DFT results

rMS-RPBEl run on AuPbAs (P3m1), on the lattice of AuSbAs finished: D(E) averaged from about 0.2 eV below to about 0.2 eV above E_F = 0.451 states/eV per atom
v2-sregTM run on NiAl (Pmmn) finished: D(E) averaged from about 0.2 eV below to about 0.2 eV above E_F = 0.591 states/eV per atom, average v_F = 4.737 10⁵ m/s
WC run on BaAs₂InS₄ (I222), at the lattice parameters of BaAu₂InS₄ finished: D(E) averaged from about 0.2 eV below to about 0.2 eV above E_F = 0.268 states/eV per atom
r²SCAN+SOC run on rhombohedral LaCuO₃, under uniaxial strain of -1.2% in the [0001] direction finished: D(E) averaged from about 0.2 eV below to about 0.2 eV above E_F = 0.254 states/eV per atom, E(ε) − E(0) = 1.147 meV/atom, σ_uniaxial (tensile > 0) = -2.674 GPa